Simulation summary

formula  space group  case  method  remark  highest Γ-point phonon frequency [cm^-1]
trigonal Al2Co2Si  P-3m1  -  LDA  without LO-TO splitting  401
trigonal Mo2W4C3Si3  P3m1  -  PBEsol  without LO-TO splitting  703
Zn2PN3  Cmc21  +1% uniaxial strain along [100]  r2SCAN  without LO-TO splitting  984
tetragonal NiPtFe  I4mm  -  MACE-MPA-0 (machine-learned potential)  without LO-TO splitting  246
tetragonal Be2Cd2MgTe5  I-4m2  [001]–[110] shear strain: +3.38%  r2SCAN  without LO-TO splitting  458
trigonal VSnS3Se  P3m1  lattice fixed to that of SnTaS3Se  rVV10  without LO-TO splitting  322
tetragonal Mn2ScSi2  I4/mmm  lattice fixed to that of ErMn2Si2  r2SCAN  doubtful; without LO-TO splitting  386
Y4C2SbP  P-6m2  -  PET-OMat-S (machine-learned potential)  without LO-TO splitting  463
cubic OsTaLiGe  F-43m  lattice fixed to that of LiTaOsSi  PBEsol  without LO-TO splitting  451
TaW2Cr  Imm2  -  MACE-MPA-0 (machine-learned potential)  without LO-TO splitting  263
C16 NiZr2  I4/mcm  -  r2SCAN  without LO-TO splitting  207
cubic CoRhMnSi  F-43m  -  HISS  without LO-TO splitting  288
monoclinic Ir3Ru2NiSc6  C2/m  uniaxial strain ε = +3% along [010]  r2SCAN  without LO-TO splitting  287
cubic PdFe2  Fd-3m  -  HSE06  doubtful; without LO-TO splitting  424
CrB-type NbB  -  [001]–[010] shear strain: +3%  r2SCAN  without LO-TO splitting  626
hexagonal CeSH  P63/mmc  -  MACE-MPA-0 (machine-learned potential)  without LO-TO splitting  1117